Calculated properties

## Pt6AgAu (space group P4/mmm), +3% isotropic strain within the (001) plane
r2SCAN-L results
volume: 16.4 A^3/atom

## CoNi3Al4 (space group P4/mmm)
HSE results
density of states within about 0.2 eV of the Fermi energy: 0.213 states/eV per atom
spin polarization near E_F: 0.43 %
largest on-site spin moment: 1.462 μB

## Cu3Al5 (space group C2/m)
r²SCAN results
distance from copper to the closest atom in its first coordination shell: 2.565 Å
maximum first-shell bond length around copper: 2.803 Å

## ScHI2 (space group R3m), sheared by +3% between the [1-100] and [0001] axes
DFT-LDA results
hole eff. mass (directional harmonic avg.): 1.151 m0
strain energy per atom: 0.571 meV atom⁻¹
tangential stress: 0.290 GPa

## carbon dioxide (space group P42/mnm)
SevenNet-l3i5 (machine-learned potential) results
remark: doubtful: it includes the strain energy of another functional's geometry
E_form: -1.29 eV atom⁻¹

## CaCoNiGe2 (space group I-4m2), (001)-plane biaxial strain: -3%, cell clamped out of plane
PBEsol+DMFT results
largest long-lived d-shell local moment in the paramagnetic state: 0.270 μB
max. instantaneous d moment: 1.397 μB
quasiparticle mass enhancement: 1.344

## Pb4Cd2Se3Te3 (space group Cm), at 1.5 GPa
GGA-PBEsol results
remark: doubtful: the gap is so narrow that the bands may be inverted
hole eff. mass (directional harmonic avg.): 0.190 m0

## PdAgCuO4 (space group Imma)
HSE results
remark: doubtful
computed band gap: 0.33 eV